Calculated properties

| Crystal | Space group | Theory | E_exf (RPA) [meV/Å²] |
|---|---|---|---|
| orthorhombic Cl1 Ga1 Te1 | Pnnm | the RPA on parting layers (on PBEsol's orbitals, with r2SCAN+rVV10's spacing and relaxation) | 13.1 |
| monoclinic H2 Li1 P1 S2 | C2/m | the RPA on parting layers (on PBEsol's orbitals, with r2SCAN+D4's spacing and relaxation) | 11.1 |
| monoclinic As1 Sb3 Te6 | Cm | the RPA on parting layers (on PBEsol's orbitals, with r2SCAN+D4's spacing and relaxation) | 18.1 |
| rhombohedral Al1 Ge1 Se1 | R-3m | the RPA on parting layers (on PBEsol's orbitals, with r2SCAN+D4's spacing and relaxation) | 12.7 |
| orthorhombic NaCHN4·H2O | Pmma | the RPA on parting layers (on PBEsol's orbitals, with r2SCAN+rVV10's spacing and relaxation) | 44.7 |
| monoclinic lithium tellurite | C2/c | the RPA on parting layers (on PBEsol's orbitals, with r2SCAN+D4's spacing and relaxation) | 9.2 |
| orthorhombic Au1 I3 La4 O4 | Amm2 | the RPA on parting layers (on PBEsol's orbitals, with r2SCAN+rVV10's spacing and relaxation) | 13.1 |
| trigonal Ge1 In1 Te3 | P-31m | the RPA on parting layers (on PBEsol's orbitals, with r2SCAN+rVV10's spacing and relaxation) | 17.0 |
| trigonal Al2 Mg2 Se3 Te2 | P-3m1 | the RPA on parting layers (on PBEsol's orbitals, with r2SCAN+rVV10's spacing and relaxation) | 10.5 |
| trigonal As2 Bi2 Se3 Y2 | P-3m1 | the RPA on parting layers (on PBEsol's orbitals, with r2SCAN+D4's spacing and relaxation) | 22.0 |
| Hg(NO3)I | Pnma | the RPA on parting layers (on PBEsol's orbitals, with r2SCAN+D4's spacing and relaxation) | 11.2 |
| monoclinic silver tetrachloroaurate | C2/c | the RPA on parting layers (on PBEsol's orbitals, with r2SCAN+D4's spacing and relaxation) | 12.1 |
| orthorhombic As1 O4 P1 | Pnma | the RPA on parting layers (on PBEsol's orbitals, with r2SCAN+rVV10's spacing and relaxation) | 48.8 |
| orthorhombic Ca1 O3 Sn2 | Pnma | the RPA on parting layers (on PBEsol's orbitals, with r2SCAN+rVV10's spacing and relaxation) | 19.0 |
| AlOI | Pca21 | the RPA on parting layers (on PBEsol's orbitals, with r2SCAN+rVV10's spacing and relaxation) | 10.1 |
| hexagonal Ca1 H1 I1 Se1 | P63mc | the RPA on parting layers (on PBEsol's orbitals, with r2SCAN+rVV10's spacing and relaxation) | 10.3 |
| trigonal aluminum monotelluride | P-3m1 | the RPA on parting layers (on PBEsol's orbitals, with r2SCAN+rVV10's spacing and relaxation) | 12.3 |
| tetragonal BiOBr | P4/nmm | the RPA on parting layers (on PBEsol's orbitals, with r2SCAN+rVV10's spacing and relaxation) | 15.8 |
| SrPbO2 | P21/m | the RPA on parting layers (on PBEsol's orbitals, with r2SCAN+rVV10's spacing and relaxation) | 16.5 |
| rhombohedral O8 Pd1 Sn3 | R-3m | the RPA on parting layers (on PBEsol's orbitals, with r2SCAN+U+rVV10's spacing and relaxation) | 20.8 |
| kalicinite (potassium bicarbonate) | - | the RPA on parting layers (on PBEsol's orbitals, with r2SCAN+rVV10's spacing and relaxation) | 37.0 |
| orthorhombic Cl1 Ga1 Se1 | Pnnm | the RPA on parting layers (on PBEsol's orbitals, with r2SCAN+rVV10's spacing and relaxation) | 11.5 |
| rhombohedral tin sesquioxide | R-3 | the RPA on parting layers (on PBEsol's orbitals, with r2SCAN+rVV10's spacing and relaxation) | 10.8 |
| rhombohedral Br6 Ga2 Sn1 | R3 | the RPA on parting layers (on PBEsol's orbitals, with r2SCAN+rVV10's spacing and relaxation) | 9.8 |
| GaTeI | Pnma | the RPA on parting layers (on PBEsol's orbitals, with r2SCAN+rVV10's spacing and relaxation) | 12.3 |
| hexagonal Li1 N1 Sn1 | P63mc | the RPA on parting layers (on PBEsol's orbitals, with r2SCAN+rVV10's spacing and relaxation) | 60.8 |
| rhombohedral P2 Se6 Sn1 | R3 | the RPA on parting layers (on PBEsol's orbitals, with r2SCAN+rVV10's spacing and relaxation) | 15.8 |
| trigonal Bi1 Ge1 Te3 | P-31m | the RPA on parting layers (on PBEsol's orbitals, with r2SCAN+D4's spacing and relaxation) | 16.5 |
| monoclinic zinc phosphorus trisulfide | C2/m | the RPA on parting layers (on PBEsol's orbitals, with r2SCAN+rVV10's spacing and relaxation) | 14.9 |
| alpha-SnO | P4/nmm | the RPA on parting layers (on PBEsol's orbitals, with r2SCAN+rVV10's spacing and relaxation) | 22.5 |
| monoclinic F8 Sb2 Zn1 | C2/m | the RPA on parting layers (on PBEsol's orbitals, with r2SCAN+rVV10's spacing and relaxation) | 17.6 |
| Tl2SrO2 | R-3m | the RPA on parting layers (on PBEsol's orbitals, with r2SCAN+rVV10's spacing and relaxation) | 18.2 |